First-principles data

According to r²SCAN, huntite-type HoAl₃(BO₃)₄ has an average volume of holmium atoms by Bader partitioning of 13.0 Å3, an average volume of aluminum atoms by Bader partitioning of 3.2 Å3, an average volume of boron atoms by Bader partitioning of 1.4 Å3 and an average volume of oxygen atoms by Bader partitioning of 12.6 Å3. According to r²SCAN, orthorhombic NbW₂Mo intermetallic [Immm] has an average volume of niobium atoms by Bader partitioning of 13.9 Å3, an average volume of tungsten atoms by Bader partitioning of 17.6 Å3 and an average volume of molybdenum atoms by Bader partitioning of 16.1 Å3. At the r2SCAN+rVV10 level, rhombohedral Sr₂NI [R3̄m] shows an average volume of strontium atoms by Bader partitioning of 19.5 Å3, an average volume of nitrogen atoms by Bader partitioning of 23.8 Å3 and an average volume of iodine atoms by Bader partitioning of 43.5 Å3. According to r2SCAN+rVV10, CsPuBr5 [P-1] has an average volume of cesium atoms by Bader partitioning of 39.0 Å3, an average volume of plutonium atoms by Bader partitioning of 19.2 Å3 and an average volume of bromine atoms by Bader partitioning of 38.7 Å3.